First-principles data

| compound | space group | theory | frequency of the most intense IR-active phonon [cm-1] | IR intensity of the most intense mode [km/mol] | summed IR intensity ΣI_IR [km/mol] | ω_LO,max [cm-1] |
|---|---|---|---|---|---|---|
| GaAsO₃ | Cm | DFT-r2SCAN | 621 | 737 | 3347 | 775 |